Simulation summary

According to HSE06, a (110)-oriented surface of VNi2Zn in P4/mmm (5.4 Å film) has a computed energy gap of 0.00 eV. At the N12 level, yttrium incorporated on the lanthanum sublattice (Y_La) in LaRu2AlO6 in Pmn2_1 (1 in 4) shows a N(E) within ~0.4 eV of EF of 0.642 states/eV per atom. According to PBEsol, a (10-10)-oriented surface of ZrNiAuAl in P-3m1 (7.4 Å film) has a work function of 4.07 eV. According to PBEsol, a (010)-oriented film of Ag3MnF7 (about 11 Å thick (on the ordered crystal's own axes)) has a CBM depth below vacuum of 5.21 eV. At the PBEsol level, Sc3CoZn2 in P4/mmm shows an elastic Debye temperature θD of 390.2 K. At the HSE06 level, a neutral platinum-on-selenium antisite defect (Pt_Se) in HfPtS2Se2 in P-3m1 (24-atom cell) shows a computed width of the largest electronic gap close to EF of 0.831 eV and a computed energy gap between occupied and unoccupied states of 0.831 eV. According to PBEsol, titanium incorporated on the bismuth sublattice (Ti_Bi) in SrBiO2Br in P2_1/m (1 in 6) (remark: doubtful) has a computed width of the largest electronic gap close to EF of 2.239 eV. According to PET-MAD-S 1.6 (machine-learned potential), a neutral platinum-on-niobium antisite defect (Pt_Nb) in NbPtPd4 in Cmmm (36-atom cell, from the pure elements) has an E_form of 1.95 eV.